Q: What does HSE06 on r2SCAN geometries give for an In atom (neighbours O at 2.10, 2.14, 2.20, 2.26, 2.27 and 2.31 Å; nearest metal Zn at 3.28 Å; 4.74 Å from the defect) at an O vacancy (charge +1; the missing O was bonded to 1 In, 1 Ga and 2 Zn; nearest metals Ga at 1.7 Å, Zn at 2.2 Å, In at 2.4 Å, Zn at 2.9 Å and Ga at 3.2 Å) in amorphous indium gallium zinc oxide with an atomic ratio of In:Ga:Zn = 1:1:2 (remark: a learned potential made the glass; this form is never the stable one in HSE06)?
A: The N<sub>s</sub>↑ − N<sub>s</sub>↓ in the atom's PAW sphere is 0.002 electrons, the p-projected spin density integrated over the atomic PAW sphere is 0.002 electrons and the d-projected spin population within the atomic PAW sphere is 0.001 electrons.

Task: estimate the RPBE result for the Σ59 (553)[1-10] symmetric tilt grain boundary in CsCl-type IrAl (remark: not checked against measurements).
Answer: work of separation 2.82 J/m²

Q: What does CCSD(T)//ωB97X-D3(BJ) give for Mo(O)HCl → Mo(O)H + Cl (gas phase) (remark: not checked against measurements; some of this molecule's thresholds have a large triples correction)?
A: The energy required to break the bond at T = 0 K is 4.68 eV.

Task: estimate the r2SCAN-D4/SMD//B3LYP-D4 with no outer waters result for the aqueous conversion of [Ce(SO4)2(OH)(H2O)3]⁻ (distorted dodecahedral, singlet, ligand bound by 4 sulfuryl O) to [Ce(SO4)2(OH)(H2O)4]⁻ (capped square antiprismatic, singlet, ligand bound by 4 sulfuryl O) (balanced by liquid water; ligand, in any protonation state: sulfate) (remark: not checked against measurements).
Answer: standard Gibbs energy change (ΔG°, 25 °C) 10.7 kJ/mol